1. glassy InGaZnO4, In atom (bonded to 4 O; 3.70 Å from the defect) at an O vacancy holding one H (charge +1; as H on metal; the missing O was bonded to 2 In and 1 Ga; nearest metals Ga at 1.9 Å, In at 2.1 Å, In at 2.7 Å, In at 3.5 Å and In at 3.6 Å): LAK on r2SCAN geometries (remark: such values missed their lab check, which had only other elements; a learned potential made the glass) indium-115 quadrupolar coupling C_Q -138 MHz